Computed values

* CaCoP2O7 (space group #2): r2SCAN+U ΔEf -2.6 eV per atom
* Ti2CuGa (space group P4/mmm): r²SCAN ΔEf -0.3 eV per atom
* La7C3I10 (space group #2): r2SCAN+rVV10 ΔEf -1.5 eV per atom
* C9H8AgN5O3S2 (space group #4): r2SCAN+rVV10 ΔEf 0.0 eV per atom
* RbZnBr3 (space group Cmc21): r2SCAN+rVV10 ΔEf -1.4 eV per atom
* Cs2RbRuO4 (space group C2): r²SCAN ΔEf -1.4 eV per atom
* YbNi4P2 (space group P42/mnm): r²SCAN ΔEf -0.8 eV per atom
* Sc4Zr2Sn3N3 (space group #15): r²SCAN ΔEf -1.4 eV per atom
* Mg3Ni2Ir3B (space group #189): r²SCAN ΔEf -0.3 eV per atom
* Ga(NH3)3F3 (space group #14): r2SCAN+rVV10 ΔEf -1.1 eV per atom
* La3Pd4Sn4 (space group #71): r²SCAN ΔEf -0.8 eV per atom
* NaAcOCl2 (space group #129): r²SCAN ΔEf -2.9 eV per atom
* KCuTeSe3 (space group #11): r2SCAN+rVV10 ΔEf -0.4 eV per atom
* Ca3Pd6Al2 (space group #229): r²SCAN ΔEf -0.8 eV per atom
* ScPtAl (space group #62): r²SCAN ΔEf -1.2 eV per atom
* MgAg3Ga (space group #14): r²SCAN ΔEf -0.1 eV per atom
* Yb2Au3In5 (space group Cmc21): r²SCAN ΔEf -0.6 eV per atom
* MgHfZrAg (space group #99): r²SCAN ΔEf -0.1 eV per atom
* NiAl8 (space group I4/mmm): r²SCAN ΔEf -0.1 eV per atom
* HfMn4Pt15 (space group #123): r²SCAN ΔEf -0.6 eV per atom
* Na5WO4N (space group Cmc21): r²SCAN ΔEf -1.7 eV per atom
* C16H20O (space group #4): r2SCAN+rVV10 ΔEf -0.1 eV per atom
* CaAg2SiTe4 (space group I222): r2SCAN+rVV10 ΔEf -0.5 eV per atom
* La3ZnGa2 (space group P4/mmm): r²SCAN ΔEf -0.5 eV per atom